PBEsol gives an isolated sheet of WReS$_{3}$Se (remark: doubtful) a workfunction of 4.5 eV.

PBEsol+DMFT gives Na2TaVSe4 (P-6m2) a highest long-lived on-site d-electron moment in the paramagnetic (PM) phase of 0.616 μB and a highest instantaneous on-site magnetic moment of the d electrons of 2.045 μB.

PBEsol+D3(BJ) predicts that a neutral phosphorus vacancy defect (site 1 of 4) in Al$_{4}$P$_{3}$As (Amm2) (32-atom host supercell) (remark: doubtful: the moment doesn't fit the electron count, so bands are partly filled on this k-mesh) has a net spin magnetization integrated over the cell of 0.539 μB and a largest on-site spin moment of 0.046 μB.

r2SCAN gives an iron substitutional on tantalum in fergusonite lutetium tantalate (C2/c) (1/4 substitution) a unit cell dimension a of 6.808 Å, a unit cell dimension b of 10.80 Å, a length of lattice vector c of 4.973 Å, an average bond length at the dopant site (4 nearest neighbors) of 1.796 Å and a change in cell volume per atom of -1.996 %.

r2SCAN+SOC gives the (110) surface of PtGaAl4 (I41/amd) (6.3 Å film) a surface energy per unit area of 1.3 J/m².

PBEsol gives PbCdSn$_{2}$Se$_{4}$ (P$\bar{1}$) a calculated widest band gap in the vicinity of the Fermi level of 0.275 eV and a calculated energy gap between occupied and unoccupied states of 0.275 eV.

r2SCAN predicts that Ba2CuO2F2 (I4/mmm) has a unit cell dimension a of 3.913 Å, a length of lattice vector c of 14.61 Å, a mass density of 6.062 g/cm³, a mean distance to the closest neighbouring atom of 2.385 Å and a mean nearest-neighbour (NN) distance of copper for a coordination number of 4 of 1.956 Å.

HSE06 predicts that a neutral zirconium-on-palladium antisite (site 5 of 5) in ZrPd$_{14}$Au (P4/mmm) (32-atom cell, chemical potentials of the pure elements) (remark: doubtful: it includes the strain energy of another functional's geometry) has an E$_{form}$ of -3.9 eV.

PBEsol predicts that a neutral tantalum-on-magnesium antisite in MgTaIr$_{2}$ (P4/mmm) (32-atom host supercell) has a DOS near E$_{F}$ (about ±0.4 eV) of 0.565 states/eV per atom.

HSE06 predicts that a neutral Mg-on-Hf antisite in MgHfO3 (R-3) (70-atom cell) has a calculated widest band gap in the vicinity of the Fermi level of 5.613 eV, a calculated energy gap between occupied and unoccupied states of 0.410 eV, a net spin magnetization integrated over the cell of 2 μB and a largest on-site spin moment of 0.513 μB.

PET-MAD-S 1.6+D3(BJ) (machine-learned potential) gives SiGeC$_{2}$ (Cm) a SiC–GeC mixing energy (P63mc endmembers as reference) of 7.044 meV atom⁻¹.

PBEsol predicts that WRh$_{2}$Al (P4/mmm) has a K$_{0}$ of 263 GPa.

r2SCAN+rVV10 predicts that an antimony substitutional on germanium in Ge$_{2}$As$_{2}$Te$_{5}$ (P$\bar{3}$m1) (1/8 substitution) has a unit cell dimension a of 4.122 Å, a length of lattice vector c of 16.93 Å, an average bond length at the dopant site (6 nearest neighbors) of 3.025 Å and a change in cell volume per atom of 0.710 %.

vdW-DF3-opt2 predicts that gallium antimonide (I$\bar{4}$m2) has a DOS near E$_{F}$ (about ±0.2 eV) of 0.403 states/eV per atom and an average Fermi velocity of 11.70 10⁵ m/s.

PBEsol gives a rubidium substitutional on cesium in cesium hydride (P$\bar{6}$m2) (1/18 substitution) a calculated widest band gap in the vicinity of the Fermi level of 2.466 eV and a calculated energy gap between occupied and unoccupied states of 2.466 eV. Measurements on CsH (Fm-3m) find a band gap of 4.4 eV (at zero pressure).

PBEsol gives the (11$\bar{2}$0) facet of HgGa$_{4}$Sb$_{4}$Te (R3m) (6.5 Å thick) an IP of 4.7 eV.